When W2NiLa2Ra2O12 (R-3m) is calculated with r2SCAN+U, the sizes of spin moments (with spin-orbit coupling, Ni) is 1.70 μB and the net spin moment (with spin-orbit coupling) is 2.00 μB per formula unit. We ran r²SCAN on K3LiPd2O6 (potassium lithium palladium oxide) (C2/m) and found that its electron density of states mass is 6.6 m_e, its effective density of conduction states at 300 K is 4.3e+20 per cm³, its distance to the next conduction band is 0.17 eV, its hole mass is 2.3 m_e, its hole density of states mass is 4.0 m_e and its effective density of valence states at 300 K is 2e+20 per cm³. When PrNaP2S6 (P2_1/c) is calculated with r²SCAN, the field gradient Vzz (Na) is 0.38 ×10²¹ V/m², the field gradient's asymmetry (Na) is 0.74, the quadrupole coupling size (Na) is 0.967 MHz and the highest NQR line (Na) is 0.525 MHz. When LaY3Mo4O14 (lanthanum yttrium molybdenum oxide) (P-1) is calculated with r2SCAN+U, the hole mass (at 8° from the normal to the ac plane) is 1.4 m_e, the hole mass (at 13° from the normal to the ab plane) is 2.2 m_e and the hole mass (at 6° from a) is 7.5 m_e. We ran r²SCAN on intermetallic CoPt (R-3m) and found that its sizes of spin moments (with spin-orbit coupling, Co) is 2.09 μB, its sizes of spin moments (with spin-orbit coupling, Pt) is 0.26 μB and its net spin moment (with spin-orbit coupling) is 2.22 μB per formula unit. When Rb2Cr2O7 (rubidium chromium oxide) (C2/c) is calculated with r2SCAN shifted to the HSE06 gap, the refractive index at long wavelengths is 1.87, the electronic permittivity is 3.51, the refractive index at 589 nm is 1.94, the birefringence at long wavelengths is 0.081, the birefringence at 589 nm is 0.088 and the Abbe number is 19. Measurements on Rb2Cr2O7 (phase not stated) find a refractive index of 1.712 (at 589 nm, least principal value). We ran r2SCAN shifted to the HSE06 gap on Li6AsS5I (Cc) and found that its calculated onset above band gap is 0.86 eV, its onset of direct absorption at 10 per μm is 4.00 eV, its direct absorption at 589 nm is 0.00 per μm and its efficiency of an ideal solar cell 0.5 μm thick by direct absorption is 5.6 %. When intermetallic Ca2PtSn (P2_1/m) is calculated with r²SCAN, the field gradient Vzz (Sn) is 5.15 ×10²¹ V/m² and the field gradient's asymmetry (Sn) is 0.29. When AgGa2S4 (silver gallium sulfide) (P-42m) is calculated with r²SCAN, the formation energy is -0.55 eV/atom. We ran r2SCAN+SOC on fcc Fe and found that its orbital moments (spins along a, Fe) is 0.044 μB. We ran r²SCAN on intermetallic YCo4Ga (P6/mmm) and found that its mean Bader charge (Y) is 1.68 e, its mean Bader charge (Co) is -0.36 e and its mean Bader charge (Ga) is -0.25 e. When AgPd2Se3 (silver palladium selenide) (P-3m1) is calculated with r²SCAN, the resistivity times mean free path along worst axis is 875 ×10⁻¹⁶ Ω m². We ran HSE06 on K2AgPu3O12 (C2/m) and found that its calculated least direct gap is 2.03 eV. We ran r2SCAN+rVV10 on Tl3Pu2O7 (thallium plutonium oxide) (Cmmm) and found that its electrons per atom (filled shells, Pu 5f) is 4.8, its band centre from the Fermi level (filled shells, Pu 5f) is -2.06 eV, its electrons per atom (filled shells, O 2p) is 4.5 and its band centre from the Fermi level (filled shells, O 2p) is -3.26 eV. We ran r²SCAN on Pt3Al5Si (platinum aluminum silicide) (C2/c) and found that its states at Fermi level with spin-orbit coupling is 0.36 per eV per atom and its cohesive energy with spin-orbit coupling is 5.14 eV/atom. When intermetallic ZrMo4 (I4/m) is calculated with r²SCAN, the resistivity times mean free path along worst axis is 9.71 ×10⁻¹⁶ Ω m². We ran r2SCAN+rVV10 shifted to the HSE06 gap on Ge3SeS2 (P2_1/m) and found that its refractive index at long wavelengths is 3.53, its electronic permittivity is 12.5, its refractive index at 589 nm is 4.34, its birefringence at long wavelengths is 0.336, its birefringence at 589 nm is 0.851 and its onset of direct absorption at 1 per μm is 1.32 eV. When Gd5O10Se2Cl3 (C2/m) is calculated with r²SCAN, the electron mass (along b) is 3.1 m_e and the electron mass (at 19° from the normal to the bc plane) is 32 m_e. When FeCO7S (P-1) is calculated with r2SCAN+U+rVV10, the effective density of valence states at 300 K is 1.2e+21 per cm³ and the distance to the next valence band of its spin is 0.00 eV. When the 193Ir Mössbauer spectrum of La2IrInC (P4/mmm) is calculated with r²SCAN, the isomer shift against Ir metal (Ir) is 1.33 mm/s. We ran r2SCAN+U shifted to the HSE06 gap on Fr2MnF4 (francium manganese fluoride) (I4/mmm) and found that its refractive index at long wavelengths is 1.60, its electronic permittivity is 2.57, its refractive index at 589 nm is 1.62, its birefringence at long wavelengths is 0.000, its birefringence at 589 nm is 0.000 and its Abbe number is 69. When intermetallic LaGa6 (P4/nbm) is calculated with r²SCAN, the interband ε2 (3 eV) is 23 and the interband ε2 (5 eV) is 6.6. We ran r²SCAN on PdIrF6 (P-31c) and found that its electrons per atom (filled shells, Pd 4d) is 8.3, its band centre from the valence band top (filled shells, Pd 4d) is -2.16 eV, its electrons per atom (filled shells, Ir 5d) is 6.4, its band centre from the valence band top (filled shells, Ir 5d) is -3.36 eV, its electrons per atom (filled shells, F 2p) is 5.5 and its band centre from the valence band top (filled shells, F 2p) is -4.87 eV. When PtY8Se4S3 (R-3m) is calculated with r²SCAN, the resistivity times mean free path along worst axis is 36.2 ×10⁻¹⁶ Ω m².